Within MACE-MPA-0 (machine-learned potential), Hf2AgCu in P4mm is found to have a K_0 of 127 GPa.
tetragonal Ga2Pd3Mn in P4/mmm, no. 123 was studied in PET-OMat-S (machine-learned potential), where its K_0 equals 133 GPa.